DFT results

r2SCAN gives tetragonal PtAuAg₂ (space group P4mm, tetragonal) a density of states within about 0.2 eV of the Fermi level of 0.357 states/eV per atom, a mean Fermi velocity of 9.138 10⁵ m/s, a Drude plasma energy (mean over directions) of 7.229 eV, a Drude plasma energy (in the basal plane) of 7.532 eV, a Drude plasma energy (along c) of 6.582 eV and a resistivity times mean free path, ρλ (mean over directions) of 9.364 10⁻¹⁶ Ω m².
HSE06 gives tetragonal SrFeCoSi₂ (space group I4̄m2, tetragonal) (biaxial ε_∥ = +0.75%, (001) plane) a density of states within about 0.2 eV of the Fermi level of 0.294 states/eV per atom, an energy relative to the unstrained cell of 1.632 meV/atom and a mean in-plane stress, positive in tension of 2.056 GPa.
r2SCAN predicts that hexagonal Hf₂Si (space group P6₃/mmc, hexagonal) has a density of states within about 0.2 eV of the Fermi level of 0.352 states/eV per atom, a Drude plasma energy (mean over directions) of 2.261 eV, a Drude plasma energy (in the basal plane) of 1.939 eV, a resistivity times mean free path, ρλ (mean over directions) of 44.85 10⁻¹⁶ Ω m², a resistivity times mean free path, ρλ (in the basal plane) of 54.07 10⁻¹⁶ Ω m² and a resistivity times mean free path, ρλ (along c) of 33.45 10⁻¹⁶ Ω m².
rMGGAC gives RbTaF3 (space group Pm-3m) (-2.25% biaxial strain in the (001) plane, other dimensions held) a density of states within about 0.2 eV of the Fermi level of 1.018 states/eV per atom.
AM05 predicts that monoclinic Sc₄SiSeS₂ (space group P2/m, monoclinic) has a density of states within about 0.2 eV of the Fermi level of 0.404 states/eV per atom.
r2SCAN gives orthorhombic Ca₂Ga₂In (space group Immm, orthorhombic) a density of states within about 0.2 eV of the Fermi level of 0.559 states/eV per atom, a Drude plasma energy (mean over directions) of 5.267 eV and a resistivity times mean free path, ρλ (mean over directions) of 14.56 10⁻¹⁶ Ω m².
SCAN+rVV10 gives Tl2VF6 (space group Fm-3m) (remark: doubtful: the average over energy may be far from the value at the Fermi level itself, and can even change the other way) a density of states within about 0.2 eV of the Fermi level of 0.872 states/eV per atom.
vdW-DF-cx predicts that tetragonal Zr₂MoAu (space group P4/mmm, tetragonal) has a density of states within about 0.2 eV of the Fermi level of 0.789 states/eV per atom and a mean Fermi velocity of 3.971 10⁵ m/s.